In3Te in #229 / r2SCAN+rVV10 / density 6.75 g/cm3 / energy of cohesion 2.70 eV atom⁻¹ / DOS at E_F 0.621 per eV per atom
ilmenite-type NiMnO3 in #148 / r2SCAN+U / α_V/3 (r2SCAN+U, full QHA, 300 K) 7.1 ×10⁻⁶ K⁻¹ / percentage of the positive CTE contribution offset by negative-Grüneisen modes at 300 K (r2SCAN+U) 0.00 %
KSrBi2O6 in #121 / DFT (r2SCAN) / density 7.09 g/cm3 / energy above the lowest-energy combination of other phases 16 meV per atom / energy of cohesion 4.06 eV atom⁻¹ / DOS at E_F 0.09 per eV per atom
ScTiH3 in #129 / r2SCAN, from the Fermi surface / average plasma frequency 3.56 eV
Y4Al4O11(11-2) surface in #1 / DFT (r2SCAN) / surface formation energy 1.53 J m⁻²
TlIn2S4 in #82 / DFT (r2SCAN) / cell volume per atom 28.6 Å³ per atom
Fe2Mo3O8 in P63mc / DFT (r2SCAN) / density 6.12 g/cm3 / energy above the lowest-energy combination of other phases 12 meV per atom / energy of cohesion 5.66 eV atom⁻¹ / DOS at E_F 0.28 per eV per atom; vs experimental value: density 5.96 g/cm³ (kamiokite, measured specific gravity)
NaReO4 in I41/a / r2SCAN+rVV10 / magnetic moment 0.00 Bohr magnetons per atom